DFT results

hexagonal Ti5NiSb3 [P6_3/mcm], Mg_Ti defect (8-fold site), 1 out of 20 by r2SCAN+SOC (remark: doubtful: it includes the strain energy of another functional's geometry) -> substitution energy E_sub 1.29 eV
hexagonal TaMo3C2N2 [P-6m2], Cl_C defect, 1 out of 8 by MACE-MPA-0 (machine-learned potential) -> substitution energy E_sub 1.47 eV
CoSnF6 [R-3], Fe substituting for Co, 1 in 4 by HSE06 (remark: doubtful: it includes the strain energy of another functional's geometry) -> substitution energy E_sub -0.04 eV
orthorhombic IrB [Cmcm], Mn_Ir defect, 1 out of 16 by HSE06 -> substitution energy E_sub 2.64 eV